formula; symmetry; case; functional; remark; substitutional energy [eV]
MgZn6S7; R3m, no. 160; N_S (site 7 of 7), substituted fraction x = 1/21; MS-PBEl; doubtful: it includes the strain energy of another functional's geometry; 3.32
Ca2LaAlN; P2/m, no. 10; Zn_Al, substituted fraction x = 1/6; r²SCAN+rVV10; -; 0.38
HfSn3S5Se3; Cm, no. 8; I_Se (site 2 of 3), substituted fraction x = 1/6; PBEsol; -; -0.26
Pt13Ag3; P-6m2, no. 187; Ni_Pt (next to 2 Ag and 10 Pt), substituted fraction x = 1/26; HSE06; doubtful: it includes the strain energy of another functional's geometry; -0.53
YSc2InN; P2/m, no. 10; W_Sc, substituted fraction x = 1/12; optB88-vdW; doubtful: it includes the strain energy of another functional's geometry; 2.70
LaSc2Rh9; C2/m, no. 12; Co_Rh (12-fold site), substituted fraction x = 1/27; N12; doubtful: it includes the strain energy of another functional's geometry; 0.38
Fe5Pt4Pd; P2/m; Al substituting for Fe (next to 4 Fe, 2 Pd and 6 Pt), 1 in 20; PBEsol; doubtful; -1.68
Ti2Sn; P63/mmc; Ag substituting for Sn, 1 in 12; r2SCAN; doubtful; 1.63
CaRh2; Fd-3m, no. 227; Mg_Ca, substituted fraction x = 1/8; PET-OMAD-S (machine-learned potential); -; 0.56
ZnAlNO; Pmc21, no. 26; Cl_O, substituted fraction x = 1/8; r2SCAN; doubtful; 5.40
AgGaTe2; I-42d; Li substituting for Ag, 1 in 8; r²SCAN+rVV10; -; -1.67
antiferrodistortive STO; -; Zr_Sr, substituted fraction x = 1/8; PET-OMat-S (machine-learned potential); -; 1.86
CaIn2Ge2; P-3m1, no. 164; La_Ca, substituted fraction x = 1/6; r²SCAN+SOC; -; -0.46
CoCuIn2; P4/mmm; Zn substituting for Cu, 1 in 8; MACE-MPA-0 (machine-learned potential); -; 0.40
IrAl3; Pnma, no. 62; In_Al (site 1 of 2), substituted fraction x = 1/24; PBEsol; -; 0.75
HfMoN; P4/nmm; C substituting for N, 1 in 8; HSE06; -; 1.72